Simulation summary

| Compound | Space group | System | Theory | Remark | Result |
|---|---|---|---|---|---|
| CsCl-type ZrRu | - | - | DFT (PBE) | - | DOS within ~0.2 eV of E_F 0.312 states/eV per atom; mean carrier speed at the Fermi energy 7.092 10⁵ m/s |
| TaVO₅ (010) surface | P2₁/m | film thickness 5.6 Å | r²SCAN+rVV10 | doubtful: it includes the strain energy of another functional's geometry | surface energy 0.75 J m-2 |
| HfTa₂Si₆ (001) surface | C222 | film thickness 6.6 Å | DFT-LDA | - | workfunction 4.35 eV |
| Al2PAs | Pmn21 | (100) surface, 3.9 Å film | DFT-LDA | - | conduction band minimum below the vacuum level 4.01 eV |